| Compound | System | Method | Remark | Result |
|---|---|---|---|---|
| one Sb atom on free-standing graphene with a four-atom hole (one C and its three neighbours) | at the transition state for passing through | r2SCAN+rVV10 | - | out-of-plane distance from the center plane of the sheet 0.00 angstrom; net Bader charge of Sb 1.19 e; shortest Sb–C distance d_min 1.97 angstrom; deformation energy, E_def, of the 2D sheet 2.46 eV |
| one Sn atom on free-standing monolayer h-BN with a four-atom hole (one N and its three neighbours) | where it lands | r2SCAN+rVV10 | this method missed its lab check | out-of-plane distance from the center plane of the sheet 0.00 angstrom |
| isolated K atom on a suspended pristine GaSe monolayer | TS for passing through the sheet | r2SCAN+rVV10 | - | out-of-plane distance from the center plane of the sheet 0.00 angstrom; net Bader charge of K 0.64 e; shortest K–Ga distance d_min 2.80 angstrom; shortest K–Se distance d_min 3.13 angstrom; deformation energy, E_def, of the 2D sheet 1.48 eV |
| one cesium atom on an unsupported, defect-free monolayer of 1H-NbS2 | TS for passing through the sheet | rev-vdW-DF2 | - | out-of-plane distance from the center plane of the sheet 0.00 angstrom; net Bader charge of Cs 0.45 e; local magnetic moment on the Cs atom from Hirshfeld partitioning 0.00 μB; net spin moment 0 μB; shortest Cs–Nb distance d_min 2.50 angstrom; shortest Cs–S distance d_min 2.80 angstrom |
| isolated Nb atom on substrate-free 1H-NbS2 single layer with a through-thickness S divacancy, one S atom missing from each face at the same lateral site | TS for passing through the sheet | rev-vdW-DF2 | - | out-of-plane distance from the center plane of the sheet 1.21 angstrom; net Bader charge of Nb 0.74 e; local magnetic moment on the Nb atom from Hirshfeld partitioning 0.00 μB; net spin moment 0 μB; shortest Nb–S distance d_min 2.38 angstrom; shortest Nb-Nb distance 2.71 angstrom |
| one Cr atom on free-standing monolayer 1H-WSe2 with two neighbouring empty Se columns | at the transition state for passing through | r2SCAN+rVV10 | - | out-of-plane distance from the center plane of the sheet 0.61 angstrom; net Bader charge of Cr 0.38 e; local magnetic moment on the Cr atom from Hirshfeld partitioning 1.98 μB; net spin moment 2 μB; shortest Cr–W distance d_min 2.27 angstrom; shortest Cr–Se distance d_min 2.59 angstrom |
| Ta single atom on defective free-standing 1H-MoTe2 monolayer with one missing Mo atom | where the adatom comes to rest | r2SCAN+rVV10 | this method missed its lab check | out-of-plane distance from the center plane of the sheet 2.74 angstrom |
| isolated Zn atom on free-standing monolayer 1H-MoS2 containing a tilt grain boundary of misorientation angle 21.8° made of 5- and 7-membered rings with Mo-Mo homoelemental bonds | TS for passing through the sheet | r2SCAN+rVV10 | - | out-of-plane distance from the center plane of the sheet 0.00 angstrom; net Bader charge of Zn 0.25 e; shortest Zn–S distance d_min 2.33 angstrom; shortest Zn–Mo distance d_min 2.41 angstrom; deformation energy, E_def, of the 2D sheet 1.18 eV |
| Ru single atom + V_S(top) + V_S(bottom), nearest pair, in free-standing 1T-SnS2 monolayer | where the adatom comes to rest | r2SCAN+rVV10 | this method missed its lab check | out-of-plane distance from the center plane of the sheet 1.00 angstrom |
| isolated Li atom on a suspended pristine GaSe monolayer | where the adatom comes to rest | r2SCAN+rVV10 | this method missed its lab check | out-of-plane distance from the center plane of the sheet 3.87 angstrom |
| one Au atom on a free-standing h-BN monolayer with a four-atom vacancy (one B atom plus its three nearest neighbors removed) | where the adatom comes to rest | r2SCAN+rVV10 | this method missed its lab check | out-of-plane distance from the center plane of the sheet 1.59 angstrom |
| S/V_C-graphene (one S atom, single vacancy, free-standing sheet) | at the saddle point for passage through the sheet | r2SCAN+rVV10 | - | vertical distance from the central plane of the sheet 0.06 angstrom; net Bader charge of sulfur 0.52 e; magnetic moment in the PAW sphere of S 0.00 μB; minimum guest-to-sheet sulfur–carbon distance r_min 1.63 angstrom; largest sheet-atom displacement 0.44 angstrom; membrane deformation energy 1.49 eV |